Simulation summary

Within HSE06, vanadium on a lattice site in Si (charge -1, spin 1, about Td symmetry, nucleus: Si with 4 Si at 2.35 to 2.36 Å, 5.95 Å from the atom with the most spin, mean of 12 alike) (remark: the isotropic part lacks core polarization) is found to have an isotropic ²⁹Si hyperfine coupling a of 2.46 MHz and an axial ²⁹Si hyperfine coupling b (A∥ = a + 2b) of 0.20 MHz.
Within PBEsol on HSE06 geometries, O_i in 4H-SiC (4H polytype, charge +1, spin 1/2, about Cs symmetry, nucleus: Si with 4 C at 1.81 to 1.87 Å, 1.81 Å from the atom with the most spin, mean of 2 alike) (remark: the isotropic part lacks core polarization) is found to have an isotropic ²⁹Si hyperfine coupling a of 25.0 MHz and an axial ²⁹Si hyperfine coupling b (A∥ = a + 2b) of 1.02 MHz.
Within HSE06, H_i-P_Si in β-Si3N4 [P6_3/m] (charge -1, spin 1/2, about C1 symmetry, nucleus: Si with 4 N at 1.74 to 1.75 Å, 3.0 Å from the atom with the most spin) (remark: this charge is never the stable one; the isotropic part lacks core polarization) is found to have an isotropic ²⁹Si hyperfine coupling a of -33.2 MHz and an axial ²⁹Si hyperfine coupling b (A∥ = a + 2b) of -1.69 MHz.
B on Si's site next to a vacancy of N in Si2N2O [Cmc21] (charge -1, spin 1/2, about C1 symmetry, nucleus: Si with 1 O at 1.68 Å, 2 N at 1.81 to 1.83 Å and 1 Si at 2.48 Å, 2.92 Å from the atom with the most spin) was studied in PBEsol on HSE06 geometries (remark: this charge is never the stable one; the isotropic part lacks core polarization), where its isotropic ²⁹Si hyperfine coupling a equals -179 MHz and its axial ²⁹Si hyperfine coupling b (A∥ = a + 2b) equals -19.0 MHz.
C_O in α-quartz SiO2 (charge +1, spin 1/2, about C1 symmetry, nucleus: Si with 4 O at 1.59 to 1.64 Å, 4.24 Å from the atom with the most spin) was studied in r²SCAN on HSE06 geometries (remark: this charge is never the stable one; the isotropic part lacks core polarization), where its isotropic ²⁹Si hyperfine coupling a equals -9.95 MHz and its axial ²⁹Si hyperfine coupling b (A∥ = a + 2b) equals -0.87 MHz.
Interstitial C in zinc-blende SiGe [F-43m] (an ordered alloy, charge -1, spin 1/2, about Cs symmetry, nucleus: Si with 4 Ge at 2.40 to 2.49 Å, 5.86 Å from the atom with the most spin) was studied in DD-PBE0 on HSE06 geometries (remark: the isotropic part lacks core polarization), where its isotropic ²⁹Si hyperfine coupling a equals -73.0 MHz and its axial ²⁹Si hyperfine coupling b (A∥ = a + 2b) equals -4.63 MHz.
A vacancy of O in HfSiO4 [I41/amd] (charge +1, spin 1/2, about Cs symmetry, nucleus: Si with 3 O at 1.61 Å, with the most spin) was studied in r²SCAN on HSE06 geometries (remark: this charge is never the stable one; the isotropic part lacks core polarization), where its isotropic ²⁹Si hyperfine coupling a equals -539 MHz and its axial ²⁹Si hyperfine coupling b (A∥ = a + 2b) equals -41.5 MHz.